| Formula | Theory | First reactant's reacting Nb–C bond length [Å] | Mayer's bond order for the reacting niobium-carbon bond in the first-listed reactant | Hirshfeld atomic charge on niobium in reactant 1 [e] | H–O interatomic distance for the bond undergoing reaction in the second reactant [Å] | Second-reactant Mayer bond order for the H–O bond that undergoes reaction |
|---|---|---|---|---|---|---|
| gas-phase protolysis NbCp(CO)4 + CH3OH → Nb(CH3O)(CO)4 + CpH | ωB97X-D3(BJ) | 2.38 | 1.92 | 0.33 | 0.96 | 0.98 |